Calculated properties

formula  symmetry  case  method  result
Cd2HgSe2Te  P3m1  -  GGA-PBEsol  isotropic shear modulus μ (Hill approximation) 14.27 GPa; aggregate Young's modulus Y (VRH) 38.93 GPa; second-order elastic constant C11 71.50 GPa; second-order elastic constant C12 38.39 GPa; second-order elastic constant C13 33.51 GPa; second-order elastic constant C33 75.27 GPa
Ni3ZrGe2Si2  Pm  neutral silicon on the germanium site (6-fold site), calculated in a cell of 32 atoms  LDA  density of states within about 0.4 eV of the Fermi energy 0.428 states/eV per atom